First-principles data

A neutral C interstitial in MoPt2SiGe2 (Pmc21) (24-atom cell, from the pure elements) was studied in r²SCAN+rVV10 (remark: doubtful: it includes the strain energy of another functional's geometry), where its defect formation energy equals 2.26 eV. The (0001) surface of Rh2Pd (P-3m1) (19.8 Å film) was studied in WC, where its work function equals 5.42 eV.